Calculated properties

WMo3 in R-3m by PBEsol + spin-orbit coupling → ħω_p,a 8.1 eV, c-axis plasma frequency 8.2 eV
tetragonal zirconium monosulfide (ZrS) in P4/nmm, no. 129, T/K = 300 by DFT (r2SCAN) → cubic anharmonic force as a percentage of the harmonic force at classical thermal displacements 19, four-phonon scattering as a percentage of all scattering of heat-carrying phonons 27, percent of lattice heat conduction due to interband phonon tunneling 2
tetragonal Cu2 Ni1 O4 in I41/a, no. 88 by r2SCAN+U → energy above the hull (EAH) 76 meV atom⁻¹, calculated density 6.16 g/cm^3
α-GaO(OH) in Pnma by DFT (r2SCAN) → frequency of the highest polar LO mode 3243 1/cm
trigonal Bi1 O6 Pd1 Sb1 in P312, no. 149, hole transport by r2SCAN + spin-orbit coupling (remark: The undoped crystal's own electrons and holes change the coefficient by 10 μV/K or more up to 10¹⁹ per cm³ at 900 K, and the second set's often at heavier doping and lower temperature too. Those values hang on the gap, and on giving electrons and holes the same relaxation time. r2SCAN usually makes a gap too narrow. HSE06 gives these bands a gap of 1.62 eV) → maximum PF/τ at 300 K 14 ×10¹⁰ W/(m K² s), maximum PF/τ at 600 K 33 ×10¹⁰ W/(m K² s), maximum PF/τ at 900 K 43 ×10¹⁰ W/(m K² s)
Mg3CdTe4 in P-43m, Cd 3d core level, reference: cadmium, in space group 194 by DFT (r2SCAN) → binding energy relative to the valence band maximum 404.33 eV, XPS chemical shift -0.87 eV, initial-state CLS -1.84 eV, final-state contribution to the core-level shift 0.97 eV
orthorhombic Ge1 O1 Sr3 in Pnma, no. 62 by r2SCAN and r2SCAN+rVV10 → electronic contribution to the dielectric constant 11.4, ionic part of the relative permittivity 14.7, RI 3.38, birefringence magnitude 0.028, normal-incidence reflectivity from ε∞ 0.296, electronic polarizability αe 23.6 Å³ per formula unit
BTe in R-3m, holes by r2SCAN + spin-orbit coupling → thermopower at 900 K for a doping level of 1e+18 cm⁻³ 603 μV/K, thermopower at 900 K for a doping level of 1e+19 cm⁻³ 406 μV/K, thermopower at 900 K for a doping level of 1e+20 cm⁻³ 220 μV/K, thermopower at 900 K for a doping level of 1e+21 cm⁻³ 68 μV/K
Bi2TiO5 in Cmc21 by DFT (r2SCAN) → position of the strongest Raman peak 796 1/cm, integrated intensity of the strongest Raman line as a percentage of the total 13, scattering efficiency of the strongest Raman line 200 ×10⁻⁹ per cm per sr, combined scattering efficiency of all Raman-active modes 1500 ×10⁻⁹ per cm per sr, average high-frequency dielectric constant ε∞ 5.09
Sc2TeS2 in Immm, holes by r2SCAN + spin-orbit coupling (remark: The undoped crystal's own electrons and holes change the coefficient by 10 μV/K or more up to 10¹⁸ per cm³ at 900 K, and the second set's often at heavier doping and lower temperature too. Those values hang on the gap, and on giving electrons and holes the same relaxation time. r2SCAN usually makes a gap too narrow. HSE06 gives these bands a gap of 1.43 eV) → maximum PF/τ at 300 K 6.2 ×10¹⁰ W/(m K² s), maximum PF/τ at 600 K 19 ×10¹⁰ W/(m K² s), maximum PF/τ at 900 K 34 ×10¹⁰ W/(m K² s)
monoclinic ordered CuTe0.5S1.5 in Cc, no. 9 by DFT (r2SCAN) → position of the strongest Raman peak 325 1/cm, integrated intensity of the strongest Raman line as a percentage of the total 29, scattering efficiency of the strongest Raman line 49000 ×10⁻⁹ per cm per sr, combined scattering efficiency of all Raman-active modes 170000 ×10⁻⁹ per cm per sr, average high-frequency dielectric constant ε∞ 11.66
cubic BaBiO3 in Fm-3m, electrons by r2SCAN + spin-orbit coupling (remark: The undoped crystal's own electrons and holes change the coefficient by 10 μV/K or more up to 10²⁰ per cm³ at 300 K, up to 10²⁰ at 600 K and up to 10²⁰ at 900 K, and the second set's often at heavier doping and lower temperature too. Those values, of which some even have their sign reversed, hang on the overlap, and on giving electrons and holes the same relaxation time. r2SCAN can close a real gap. HSE06 gives these bands a gap of 0.26 eV) → thermopower at 900 K for a doping level of 1e+18 cm⁻³ -7 μV/K, thermopower at 900 K for a doping level of 1e+19 cm⁻³ -10 μV/K, thermopower at 900 K for a doping level of 1e+20 cm⁻³ -35 μV/K, thermopower at 900 K for a doping level of 1e+21 cm⁻³ -52 μV/K
monoclinic As2 Ba1 Mn1 O8 in C2/m, no. 12, T/K = 600 by r2SCAN+U → v_median of heat carriers along the axis of largest κ 2.2 km/s, κ-weighted median phonon lifetime for transport along the most conductive direction 0.45 ps
tetragonal Ca2 Cu1 N1 Se1 in P4/mmm, no. 123 by DFT (r2SCAN) (remark: without LO-TO splitting) → highest optical phonon frequency at Γ 666 1/cm
BaSr2CaSb2O in I4mm, electrons by HSE06 + spin-orbit coupling → thermopower at 900 K for a doping level of 1e+18 cm⁻³ -495 μV/K, thermopower at 900 K for a doping level of 1e+19 cm⁻³ -300 μV/K, thermopower at 900 K for a doping level of 1e+20 cm⁻³ -131 μV/K
monoclinic Ba3 Mg2 O14 Si4 Sr1 in Cm, no. 8, hole transport by r2SCAN + spin-orbit coupling (remark: The holes are so heavy that they may hop rather than move in bands, which the calculation assumes) → thermopower at 300 K for a doping level of 1e+18 cm⁻³ 757 μV/K, thermopower at 300 K for a doping level of 1e+19 cm⁻³ 558 μV/K, thermopower at 300 K for a doping level of 1e+20 cm⁻³ 361 μV/K, thermopower at 300 K for a doping level of 1e+21 cm⁻³ 171 μV/K